niobium-doped 2H-MoSe2 (P63/mmc) at a doping concentration of 2.0×10²¹ cm⁻³ (12.5% of Mo sites), regular array of neutral impurities in a bulk layered crystal clamped at its undoped r2SCAN+rVV10 lattice by r2SCAN+rVV10 (remark: not checked against measurements; rough, as the carriers share unlike valleys) → average linear lattice strain if the cell were allowed to relax 0.130 %, c-axis strain εc for an unconstrained cell -1.082 %, strain ⊥ c expected on cell optimisation 0.736 %, (Δa/a)/N_dopant 0.64 Å^3, computed energy gap change attributable purely to doping-induced lattice strain -0.066 eV
Te-doped InP (F-43m, 6.1×10²⁰ cm⁻³, 3.12% of P sites substituted), ordered neutral dopants, lattice constants fixed at pristine r2SCAN+rVV10 values by r2SCAN (remark: not checked against measurements; rough, as the carriers share unlike valleys) → average linear lattice strain if the cell were allowed to relax 0.523 %, (Δa/a)/N_dopant 8.53 Å^3, computed energy gap change attributable purely to doping-induced lattice strain -0.092 eV
cubic SiC (3C, F-43m) doped with 4.5×10²⁰ cm⁻³ As (0.926% of the Si sites), periodically repeated neutral dopants, lattice constants fixed at the undoped r2SCAN values by r2SCAN (remark: not checked against measurements) → average linear lattice strain if the cell were allowed to relax 0.027 %, (Δa/a)/N_dopant 0.60 Å^3, computed energy gap change attributable purely to doping-induced lattice strain 0.001 eV
phosphorus-doped 2H-MoTe2 (P63/mmc) at a doping concentration of 1.6×10²¹ cm⁻³ (6.25% of Te sites), regular array of neutral impurities in a bulk layered crystal clamped at its undoped r2SCAN+rVV10 lattice by r2SCAN+rVV10 (remark: not checked against measurements) → average linear lattice strain if the cell were allowed to relax -0.654 %, c-axis strain εc for an unconstrained cell -1.496 %, strain ⊥ c expected on cell optimisation -0.234 %, (Δa/a)/N_dopant -4.03 Å^3, computed energy gap change attributable purely to doping-induced lattice strain -0.072 eV